Computed values

With r2SCAN meta-GGA, we obtain for Pb2FeNbO6 (space group P4/mmm) (+1.6% biaxial strain in the (001) plane) a strain normal to the (001) plane of -1.336 %. With DFT (PBEsol), we obtain for VCuKN2 (space group P-4m2) (-0.5% biaxial strain in the (001) plane) a strain normal to the (001) plane of 0.232 %. With DFT (PBEsol), we obtain for Al2LuLaO6 (space group I-42m) (-1% biaxial strain in the (001) plane) a strain normal to the (001) plane of 0.750 %. With DFT (PBEsol), we obtain for SrPbTi2O6 (space group P4/mmm) (+1.5% biaxial strain in the (001) plane) a strain normal to the (001) plane of -0.993 %. Calculations on Zr2PbSrO6 (space group I-42m) (+3% biaxial strain in the (001) plane) with DFT (PBEsol) yield a strain normal to the (001) plane of -1.613 %. With DFT (PBE), we obtain for MoRe2O9 (space group P4/mmm) (+2.4% biaxial strain in the (001) plane) a strain normal to the (001) plane of -0.372 %. Calculations on Pt2PdCoGe2Si2 (space group I4mm) (+0.5% biaxial strain in the (001) plane) with DFT (PBEsol) yield a strain normal to the (001) plane of -0.382 %. With r2SCAN meta-GGA, we obtain for Bi2In3Ag3 (space group Pm) (+2% biaxial strain in the (001) plane) a strain normal to the (001) plane of -4.367 %.